First-principles data

beta-N4Si3 in P63/m, missing N atom paired with Si-site P (v_N–P_Si), N sublattice position coordinated by 3 Si atoms, mean separation 1.74 Å, total spin magnetization 0 μB (charge state 0), 1 μB (charge state -1); r²SCAN (remark: one charge is never the lowest (negative U); such barriers missed their lab check, and real ones can be far lower); Marcus barrier for electron capture in charge state 0: 0.04 eV; Eb (Marcus), hole capture, q = -1: 1.51 eV